We ran r2SCAN+rVV10 with HSE06 band edges on Co2MnSi(110) on top of KZnF3(110) (remark: this method failed a lab check: a barrier's change between two metals on one substrate) and found that its φ_Bn is 1.59 eV and its φ_Bp is 4.79 eV.
We ran r2SCAN+rVV10 with HSE06 band edges on ZrTe3(001) on top of MgBr2(0001) (remark: this method failed a lab check: a barrier's change between two metals on one substrate) and found that its φ_Bn is 2.58 eV and its φ_Bp is 2.88 eV.
When P63/mmc Ti(10-11) on Cmcm CaPtO3(110) is calculated with r2SCAN+rVV10 with HSE06 band edges (remark: this method failed a lab check: a barrier's change between two metals on one substrate), the φ_Bn is 1.74 eV and the φ_Bp is 1.37 eV.
When Ti(0001) on top of LiBr(100), lattice match 2 is calculated with r2SCAN+rVV10 with HSE06 band edges (remark: this method failed a lab check: a barrier's change between two metals on one substrate), the φ_Bn is 1.54 eV and the φ_Bp is 4.59 eV.
When Y3Ge5 on GaAs(001) is calculated with r2SCAN with HSE06 band edges (remark: this method failed a lab check: a barrier's change between two contacts on one III–V crystal; this method failed a lab check: a barrier's change between two nitrides or other such compounds on Si or Ge), the φ_Bn is 0.284 eV and the φ_Bp is 0.942 eV.
When Pd(111) on LiTaO3(10−10) (lithium niobate structure) is calculated with r2SCAN+rVV10 with HSE06 band edges, the φ_Bn is 2.10 eV.
When the V(110)/Ta2O5(100) interface is calculated with r2SCAN+rVV10 with HSE06 band edges, the φ_Bn is 0.353 eV.
When C2/m Ni3Sn4(001) on Fm-3m NaCl(100), fit 2 is calculated with r2SCAN+rVV10 with HSE06 band edges (remark: this method failed a lab check: a barrier's change between two metals on one substrate), the φ_Bn is 2.53 eV and the φ_Bp is 4.16 eV.
We ran r2SCAN with HSE06 band edges on ZnTe(001) contacted by TiGe2 (remark: this method failed a lab check: a barrier's change between two contacts on one III–V crystal; this method failed a lab check: a barrier's change between two nitrides or other such compounds on Si or Ge) and found that its φ_Bn is 1.21 eV and its φ_Bp is 0.753 eV.
When MoP(10-10) on top of AlGaN2(010) [wurtzite (10-10)] is calculated with r2SCAN+rVV10 with HSE06 band edges (remark: this method failed a lab check: a barrier's change between two metals on one substrate), the φ_Bn is 1.09 eV and the φ_Bp is 3.30 eV.
We ran r2SCAN+rVV10 with HSE06 band edges on La2BiO2(101) on top of Si(100) (remark: this method failed a lab check: a barrier's change between two metals on one substrate) and found that its φ_Bn is 0.767 eV and its φ_Bp is 0.349 eV.
We ran r2SCAN+rVV10 with HSE06 band edges on RuO2(100) on top of CuScO2(10-10) (remark: this method failed a lab check: a barrier's change between two metals on one substrate) and found that its φ_Bn is 2.78 eV and its φ_Bp is 0.871 eV.
When BP(001) contacted by Mg is calculated with r2SCAN with HSE06 band edges (remark: this method failed a lab check: a barrier's change between two contacts on one III–V crystal; this method failed a lab check: a barrier's change between two nitrides or other such compounds on Si or Ge), the φ_Bn is 0.646 eV and the φ_Bp is 1.30 eV.
We ran r2SCAN+rVV10 with HSE06 band edges on ScAl3(100) on top of SrO(100) (remark: this method failed a lab check: a barrier's change between two metals on one substrate) and found that its φ_Bn is 1.21 eV and its φ_Bp is 3.56 eV.
We ran r2SCAN+rVV10 with HSE06 band edges on Sm(0001) on top of cubic ZnS(110) (remark: this method failed a lab check: a barrier's change between two metals on one substrate; 4f levels left out) and found that its φ_Bn is 0.953 eV and its φ_Bp is 2.45 eV.
When RuB2(110) on top of Ba2SnO4(001) is calculated with r2SCAN+rVV10 with HSE06 band edges (remark: this method failed a lab check: a barrier's change between two metals on one substrate), the φ_Bn is 1.47 eV and the φ_Bp is 2.95 eV.
We ran r2SCAN+rVV10 with HSE06 band edges on Pt(110) on top of CdBr2(0001) [4H polytype] (remark: this method failed a lab check: a barrier's change between two metals on one substrate) and found that its φ_Bn is 0.491 eV and its φ_Bp is 3.40 eV.
When Fm-3m TiN(100) on Pnma BeAl2O4(010) is calculated with r2SCAN+rVV10 with HSE06 band edges (remark: this method failed a lab check: a barrier's change between two metals on one substrate), the φ_Bn is 2.73 eV and the φ_Bp is 5.68 eV.
When Zr5Ge3(10-10) on top of CaZrO3(100) is calculated with r2SCAN+rVV10 with HSE06 band edges (remark: this method failed a lab check: a barrier's change between two metals on one substrate), the φ_Bn is 1.06 eV and the φ_Bp is 4.58 eV.
We ran r2SCAN+rVV10 with HSE06 band edges on Cu(111) on top of ThO2(111) (remark: this method failed a lab check: a barrier's change between two metals on one substrate) and found that its φ_Bn is 2.36 eV and its φ_Bp is 3.67 eV.
We ran r2SCAN+rVV10 with HSE06 band edges on P63/mmc Ru(10-10) on Fm-3m NaBr(100) (remark: this method failed a lab check: a barrier's change between two metals on one substrate) and found that its φ_Bn is 1.37 eV and its φ_Bp is 3.96 eV.
When monolayer Sb2Te3 on Hf(10-10) is calculated with r2SCAN+rVV10 with HSE06 band edges (remark: the sheet didn't stay whole; this method failed a lab check: a barrier's change between two contacts, against spectra), the φ_Bn is -0.0769 eV and the φ_Bp is 0.811 eV.
We ran r2SCAN+rVV10 with HSE06 band edges on Pt(100) on top of PbBi2S4(001) (remark: this method failed a lab check: a barrier's change between two metals on one substrate) and found that its φ_Bn is 0.0350 eV and its φ_Bp is 1.25 eV.
We ran r2SCAN+rVV10 with HSE06 band edges on the Ta(110)/K-terminated KMgF3(001) interface and found that its φ_Bn is 2.76 eV.